Simulation summary

Calculations on tetragonal FeNi<sub>15</sub>Cu<sub>4</sub> (#85) with r²SCAN yield a shear modulus of 92 GPa and a Young's modulus of 240 GPa.